Compound, Space group, System, lab value, Method, Formation energy [eV atom⁻¹]
BaCoGaN2, I4/mmm, -, -, DFT-r2SCAN, -0.5
NiGaO3, Ibca, -, -, r2SCAN+U, -1.5
Bi2AcNa3Se4S2, #12, -, -, DFT-r2SCAN, -1.2
Cr2PbBaO5, #11, -, -, r2SCAN+U, -2.2
beta1-Ni3Si, -, -, "formation enthalpy -149 kJ/mol, or -0.386 eV/atom (298 K)", DFT-r2SCAN, -0.4
Sc2Ba2Te5, #12, -, -, DFT-r2SCAN, -1.7
Ru4SrO12, #204, -, -, DFT-r2SCAN, -1.1
GaZr2MoN5, I-4m2, -, -, DFT-r2SCAN, -1.0
Au5Pt4P, #111, -, -, DFT-r2SCAN, -0.1
LaV3SiBi, #166, -, -, DFT-r2SCAN, -0.4
Sn3Ta2Hf, #65, -, -, DFT-r2SCAN, -0.1
Co2Be, Pnma, -, -, DFT-r2SCAN, 0.0
MnZr4, #87, -, -, DFT-r2SCAN, 0.1
RuTlO4, #3, -, -, DFT-r2SCAN, -0.9
Ga5Rh8Co3, #221, -, -, DFT-r2SCAN, -0.5
AuSe2, #205, NSP calculation, -, optB86b-vdW, 0.1